r²SCAN predicts that NiOs5P in P4/mmm, tetragonal has a density of 17.93 g/cm³, an energy above competing phases of 535 meV/atom, a cohesive energy of 6.59 eV/atom and a states at Fermi level of 1.06 per eV per atom.